DFT results

Formula; System; Theory; Remark; Result
Cl-terminated Si0.5Ge0.5(100)-(2×1) with one Cl per dimer atom; etch step (*Ge)(*Si)(*SiCl)GeCl + H(g) → (*Ge)(*SiCl)GeHCl + *Si• (H• breaking the Ge-Si back bond, from the Ge side), at a site with one Ge that starts bonded to Cl at 2.16, Si at 2.41, Si at 2.47 and Ge at 2.44 Å, whose 2.41 Å bond breaks, 1.22 nm² cell; r2SCAN+rVV10; "its k-points omit Γ, so the gap may be too wide; one random arrangement of the alloy"; calculated thin-slab bandgap (before the etch step, surface states included) 1.48 eV
reaction [Cu(C10H13N2O8)]⁻(aq) ⇌ [Cu(C10H12N2O8)]²⁻(aq) + H⁺(aq); ligand, in any protonation state: ethylenediaminetetraacetate; LC-ωPBE-D3(BJ)/SMD//B3LYP-D4 with no outer waters and a literature proton hydration energy; "the same calculation in ωB97M-V/SMD missed its lab check; the method's mean absolute error on like measurements is 4.1 log units"; ionisation constant pKa at 25 °C 6.2
GaN(0001) with three NH2 and one NH3 per four top-layer Ga atoms, one on each; etch step *Ga + *NH2 + HCl(g) → *Ga-Cl + NH3(g) (HCl turning NH2 into NH3), 1.05 nm² surface cell; r2SCAN+rVV10; "not checked against measurements; a higher saddle may lie on the way; the polar slab has an unscreened field; the saddle covers only a later part of the step; the saddle covers only part of the step; the saddle may be that of another motion"; reverse barrier height referenced to the adsorbed products 1.09 eV
short-circuited Ru(0001)/HfO2(111)/Ru(0001) capacitor with a polar Pca2_1 film; 6 cation planes thick, hcp Ru strained to fit the film, abrupt single-domain model, polarization counted from cubic fluorite, with 1/2 O removed for each outermost cation at its top interface, polarized toward the top interface, at the interface that the polarization points toward; r2SCAN+rVV10; not checked against measurements; "area-normalised count of contacts from film oxygen to electrode ruthenium 4.5 per nm²; minimum distance between O in the film and Ru in the electrode 2.18 angstrom; average contact length d_avg from oxygen in the film to ruthenium in the electrode 2.29 angstrom; area-normalised count of contacts from film hafnium to electrode ruthenium 37.9 per nm²; minimum distance between Hf in the film and Ru in the electrode 2.64 angstrom; average contact length d_avg from hafnium in the film to ruthenium in the electrode 3.18 angstrom"